Calculated properties

| Compound | Space group | Functional | Average DOS within approximately ±0.4 eV of the Fermi level [states/eV per atom] |
|---|---|---|---|
| Ru2B3 | P63/mmc | OFR2 | 0.205 |